Crystal, Symmetry, System, Functional, Softest optical mode frequency at q = 0 (negative if unstable) [cm⁻¹]
ordered GaP0.25Sb0.75, R3m, -, DFT (PBEsol), 37.62
ceria (cerium dioxide), Fm-3m, +0.5% (111) biaxial strain, optPBE-vdW, 255.9